reaction Ir(cod)(Cp)* → Ir(cyclo[CCHCHCHCH])(cod)* + H* on Ir(211) precovered with 7.7 CO per nm², 1.82 nm² cell, cod: 1,5-cyclooctadiene / harmonic transition-state theory on RPBE//rev-vdW-DF2 (remark: the saddle has no imaginary mode on a rigid slab; the barrier may be too low, as DFT didn't follow the whole path; any barrier to entering the layer is left out; may be too fast, as any rise to the separated fragments isn't counted) / log10 of the reaction probability per collision from the gas (300 °C, if the layer doesn't block it) -22.3
hydroxylated bixbyite In2O3(111), with 3.4 bridging OH per nm², surface O atom (bonded to H and In, and to Si of the adsorbate; 0.8 Å above the adsorbate-free surface's top heavy atom) beside the adsorbed product of the step O-H* + Si2Cl6 → O-Si(SiCl3)Cl2* + HCl (SiCl3 = trichlorosilyl), coverage 0.56 per nm² / HSE06 ΔSCF on r2SCAN+rVV10 geometries (remark: its lab check passed, but had no case like this; the product may have lower forms) / core-level O 1s binding energy (from the vacuum level of the adsorbate-free surface, calibrated to one measured line) 536.40 eV / core-level O 1s binding-energy shift (relative to the substrate's own line) 2.58 eV
RuAl [Pm-3m], rhodium-for-ruthenium substitution / PBEsol on r2SCAN geometries (remark: not checked against measurements) / solution energy (against bulk Rh and bulk Ru) -1.05 eV
amorphous In-Ga-Zn oxide (In:Ga:Zn = 4:1:1), O atom (bonded to 2 In, 1 Ga and 1 Zn; 3.44 Å from the defect) at an O vacancy with one H 3.2 Å away (charge -1; as H on metal; the missing O was bonded to 2 In, 1 Ga and 1 Zn; the metals nearest to the vacant site are Ga at 1.5 Å, In at 1.9 Å, In at 2.1 Å, Ga at 3.7 Å and In at 3.8 Å) / DFT-r2SCAN (remark: not checked against measurements; a learned potential made the glass; it may ionize in a larger cell; metals trap two of the electrons, and in HSE06 such forms are almost never as stable as charge +1; includes a lasting rearrangement of the glass; without the cell's charged background, about 0.2 eV higher per unit of positive charge; with the core hole its sign may differ) / initial-state O 1s binding-energy shift (relative to its element's mean in the defect-free film) 0.18 eV / initial-state O 1s binding-energy shift (relative to the same atom without the defect) 0.00 eV
diamond-cubic Ge [Fd-3m], C on Ge's site next to Sn on Ge's site, at the measured lattice, charge 0, C3v symmetry, local vibrational mode: the highest of 2, 2-fold degenerate / DFT-PBEsol / harmonic wavenumber (64-site cell, one k-point) 536 cm-1
regular Si-Si bond with added NH near the interface of Si4O5N2 on Si(001), 0.1 Å into the amorphous Si4O5N2 from interface 2 / DFT-HSE06 (remark: one site in one model; one charge is only metastable; a lower structure may be missing; the passivant doesn't stay bonded at the defect; the defect moves or rebonds away from this site; this method missed its lab check) / transition level above valence band of Si (+2/0) -0.51 eV / transition level above valence band of Si (+1/0) -1.22 eV
amorphous In-Ga-Zn-O (In:Ga:Zn = 1:2:1), O atom (bonded to 2 In and 2 Zn; 3.72 Å from the defect) at interstitial H (charge +1; as a hydroxyl; nearest metals Ga at 2.4 Å, Ga at 2.5 Å, In at 2.6 Å, Ga at 2.7 Å and In at 3.0 Å) / LAK on r2SCAN geometries (remark: such values missed their lab check; a learned potential made the glass; the sign means little, as η is near 1) / quadrupole coupling C_Q of ¹⁷O -1.86 MHz
gaseous InMe2(iBu), name: isobutyldimethylindium / CCSD(T)//ωB97X-D3(BJ) (remark: not checked against measurements) / vertical ionization energy 8.64 eV / adiabatic ionization energy 7.66 eV / adiabatic electron affinity 0.34 eV / anion vertical detachment energy 1.04 eV
additional O atom in a-NbN, in one cell, at the highest saddle of the easiest endless path, with nearby atoms Nb 1.97, Nb 2.06, Nb 2.10, Nb 2.35 Å away / DFT-r2SCAN (remark: a learned potential made the glass) / Bader charge of O -1.25 e / rough partial volume of O 14.0 Å³ / largest displacement of a host atom (one of N) 0.92 Å
SiO2 [P41212], (001) surface, α-cristobalite structure, 20.7 Å slab, cut between atomic planes 0.79 Å apart, with O outermost on both sides, reconstructed in a cell of 4.97 × 9.94 Å, for the O atom 1.04 Å below the outermost atom / DFT-r2SCAN (remark: may depend on the slab's thickness; the slab may have begun to change phase, so it may depend on the thickness) / Bader charge -1.62 e / shortest O-Si distance 1.597 Å
beta-Si3N4(0001) initially bearing 6.0 × 10¹⁴ F/cm² and 6.0 × 10¹⁴ NH/cm², with one N replaced by 3 F at each of 1.3 × 10¹⁴ sites/cm², 1.50 nm² cell / r2SCAN+rVV10 (remark: a rebuilt layer, which a real surface needn't reach) / mean length of the intact back bonds to N before the modification (lifted surface Si bonded to 2 F of the added atoms) 1.715 Å / mean length of the intact back bonds to N after the modification (lifted surface Si bonded to 2 F of the added atoms) 1.704 Å
pristine α-Al2O3(0001), ordered monolayer of the carboxylic acid C12H25NO2 (R-COOH → RCOO* + H*, R = 11-aminoundecyl, H* on a surface anion), 2.56 molecules per nm², 1 per cell / rev-vdW-DF2 (remark: not checked against measurements) / reaction energy per molecule (from the uncoated surface and the gas, negative if favourable) -3.06 eV / reaction energy per area (from the uncoated surface and the gas, negative if favourable) -7.8 eV/nm²
reactant complex of the gas-phase abstraction Ru(acac)2(CO)2 + OH → Ru(CH3C(O)CHC(CH2)O)(acac)(CO)2 + H2O, doublet; acac: acetylacetonate / ωB97M-V//ωB97X-D3(BJ) (remark: not checked against measurements) / enthalpy at 298 K relative to the separated reactants -39.7 kJ/mol
SiH3 on Si-precovered (13.7 nm⁻²), Si-terminated NbSi2(10-12), 1.53 nm² cell / rev-vdW-DF2 (remark: the layer has a lower arrangement that the search missed) / shortest bond from adsorbate Si to surface Si 2.35 Å / longest Si-H bond length within the adsorbate 1.50 Å
the gas-phase reaction MoH2Cp2 + cyclo[NHSiH2NHSiH2] → MoH(cyclo[NSiH2NHSiH2])Cp2 + H2, second reactant: a molecular model of a silazane ring of two Si; surface modeled: silicon nitride / r2SCAN-D4//ωB97X-D3(BJ) (remark: not checked against measurements; a structure keeps a stray imaginary mode) / activation enthalpy at 298 K (from separated reactants, singlet path) 212.2 kJ/mol
B-for-Ru substitution in amorphous Ru70Ta30, mean over sites / PBEsol on r2SCAN geometries (remark: not checked against measurements; a learned potential made the glass; some hops differ from the host atom's; sites were chosen for an easy hop of the host's atom) / binding energy to a neighbouring Ru vacancy (positive if they attract) 0.60 eV
interstitially incorporated Sn in H-containing amorphous SiOCN (11% H), charge +2, Fermi level at mid-gap, mean over cells' lowest sites / PBEsol on r2SCAN geometries (remark: not checked against measurements; the glass is a bond-switching model) / solution energy (against bulk Sn) 3.07 eV / solution energy (against a free Sn atom) -0.50 eV
clean (010) face of orthorhombic NiSi (Pnma, shortest axis b), W atom (bonded to 4 N, and to Ni of the surface) of intact adsorbed W(NtBu)2(NMe2)2, coverage 0.44 per nm² / r2SCAN+rVV10 (remark: the thin slab distorts; the surface is metastable, as it has a lower form; partly dissociated, with a bond stretched by over 18%) / shortest bond length W-N 1.75 Å / longest bond length W-N 2.34 Å / bond length W-Ni (to the surface) 2.53 Å / height above the adsorbate-free surface's top heavy atom 1.9 Å
MgZn3Se4 [P-43m], niobium-for-magnesium substitution, an ordered alloy / DFT-r2SCAN (remark: the spin is unsure) / local moment on the Nb atom (charge 0, in its PAW sphere) 1.92 μB
amorphous In-Ga-Zn-O (In:Ga:Zn = 2:1:1), O atom (bonded to 2 In and 1 Zn; to 3 In and 1 Zn without the defect; 3.37 Å from the defect) at an O vacancy (charge +2; the missing O was bonded to 1 In and 2 Ga; nearest metals Ga at 1.7 Å, Ga at 2.2 Å, In at 2.3 Å, Zn at 3.1 Å and In at 3.3 Å) / DFT-r2SCAN (remark: such values missed their lab check; a learned potential made the glass; includes a lasting rearrangement of the glass) / quadrupole coupling C_Q of ¹⁷O 3.15 MHz / field-gradient asymmetry η 0.58
Ru2Al3 [I4/mmm], antimony diffusion by exchange with a vacancy, starting from Sb on Ru's site and a vacancy of Ru, whose lowest pair has Sb moved to Al's site / RPBE on r2SCAN geometries (remark: the same calculation in r2SCAN missed its lab check; an upper bound) / activation energy of diffusion at a fixed vacancy concentration 2.74 eV
MoOCl4* → MoCl4* + O* on Mo(321) precovered with 7.2 Cl/nm², 1.11 nm² cell / harmonic transition-state theory on optB88-vdW//rev-vdW-DF2 (remark: the same calculation in rev-vdW-DF2 missed its lab check on clean surfaces' barriers; an adsorbed state may be short-lived; it may split as it lands; the layer rearranges into a higher form than its reference, and a lower one may exist; further bonds break past the saddle) / log10 of the forward rate constant in s⁻¹ (200 °C) 12.1 / log10 of the forward rate constant in s⁻¹ (300 °C) 12.2 / log10 of the forward rate constant in s⁻¹ (400 °C) 12.3
reaction iPr-amd* → CH3CH(CH3)NC(CH2)NCH(CH3)CH3* + H* on Al/Cu-terminated η2-CuAl(001) (axes b < c < a), iPr-amd: N,N'-diisopropylacetamidinate / harmonic transition-state theory on r2SCAN+rVV10//rev-vdW-DF2 (remark: the same calculation in rev-vdW-DF2 missed its lab check on barriers) / log10 of the forward rate constant in s⁻¹ (200 °C) -1.4 / log10 of the forward rate constant in s⁻¹ (300 °C) 1.1 / log10 of the forward rate constant in s⁻¹ (400 °C) 2.9 / log10 of the backward rate constant in s⁻¹ (300 °C, per site at unit coverages) 4.2
NbAl3 [I4/mmm], D022 structure, under a constant hydrostatic tension of 2 GPa, in tension along [100], other stresses relaxed, stress and strain counted from the hydrostatic state / DFT-r2SCAN / transverse strain (perpendicular to the load and to [010], at 1% tensile strain) -0.1 % / transverse strain (perpendicular to the load and to [010], at 2.5% tensile strain) -0.2 % / transverse strain (perpendicular to the load and to [010], at 5% tensile strain) -0.4 % / transverse strain (perpendicular to the load and to [010], at 7.5% tensile strain) -0.4 % / transverse strain (perpendicular to the load and to [010], at 10% tensile strain) -0.4 % / transverse strain (perpendicular to the load and to [010], at 12.5% tensile strain) -0.3 %
m-HfO2, oxygen–titanium complex (O(i)–Ti(Hf)), charge +1, spin 1/2, about C1 symmetry, nucleus: Ti with 7 O at 1.88 to 2.28 Å, part of the defect, 2.96 Å from the atom with the most spin / DFT-HSE06 (remark: transition-metal guests' couplings missed their lab check) / principal ⁴⁷Ti hyperfine value (smallest in size) 0.40 MHz / principal ⁴⁷Ti hyperfine value (middle in size) 0.55 MHz / principal ⁴⁷Ti hyperfine value (largest in size) 0.75 MHz / core-polarization part of the isotropic ⁴⁷Ti hyperfine coupling -0.33 MHz
interstitial O near the interface of SiO2 on Si0.75Ge0.25(110) strained to Si, 0.6 Å into the Si0.75Ge0.25 from interface 1, bonded to 2 Si at charge 0 / DFT-r2SCAN (remark: one site in one model; shallow levels aren't counted) / stable charge across the gap of Si0.75Ge0.25 0.00 e
cubic diamond (C), oxygen–beryllium complex (O(C)–Be(C)), net spin 1 μB at charge +1 and 0 μB at charge 0 / DD-r2SCAN (remark: such values missed their lab check) / emission width at 0 K (electron capture at charge +1) 0.50 eV
reaction Si3H8* + Cl* → SiH3SiH2SiH2* + HCl* on Ni-terminated δ-Ni2Si(100) (axes b < a < c) precovered with 5.7 Cl per nm², 1.05 nm² cell / optB88-vdW//rev-vdW-DF2 (remark: the same calculation in rev-vdW-DF2 missed its lab check on clean surfaces' barriers; an adsorbed state may be short-lived; it may split as it lands; the barrier may be too high, as the path starts above the reactants' lowest state; the layer rearranges into a higher form than its reference, and a lower one may exist; close to its periodic image, so may depend on the cell's size) / activation barrier from the separately adsorbed reactants 1.62 eV
pair of In2S3 monolayers isostructural with α-In2Se3 and stacked as AbBcA (lower, fourfold side down) and BaCcB (upper, fourfold side up), under a vertical pressure of 8 GPa, sites lettered from the bottom, anions in capitals / rev-vdW-DF2 (remark: not checked against measurements; a layer's own planes slip at some shifts, so it may keep its form only by symmetry) / valence band maximum relative to the vacuum above -5.027 eV / conduction band minimum relative to the vacuum above -4.645 eV
pristine In0.5Ga0.5As(110), surface Ga atom (bonded to 3 As, and to S of the adsorbate; 0.6 Å below the adsorbate-free surface's top heavy atom) beside intact adsorbed H2S, coverage 0.69 per nm² / r2SCAN+rVV10 (remark: the alloy is an ordered stand-in) / shortest bond length Ga-As 2.46 Å / longest bond length Ga-As 2.47 Å / bond length Ga-S (to the adsorbate) 2.53 Å
zinc-blende ZnS(110), one H2S per outermost Zn, one in three present as SH + H, etch step *Zn + *SH + HF(g) + H2O(g) → *Zn-F + H2O(g) + H2S(g) (HF turning SH into H2S, with H2O as the proton's relay), 1.22 nm² cell / RPBE//r2SCAN+rVV10 (remark: not checked against measurements; the reference surface relaxed to a lower form) / co-adsorption energy of both molecules before reaction (negative if bound) -0.51 eV / reaction energy (from the separated reactants to the separated products, at the best site found) -0.08 eV
AuAl2 [Fm-3m], iridium diffusion by exchange with a vacancy, on Al's site, paired with a vacancy of Al, rich limits set by the pure elements or spontaneous vacancies, ignoring other compounds / DFT-r2SCAN (remark: this method missed its lab check; diffusion in real samples may be far faster) / activation energy of diffusion with equilibrium vacancies (Au-rich) 1.88 eV / activation energy of diffusion with equilibrium vacancies (Al-rich) 2.60 eV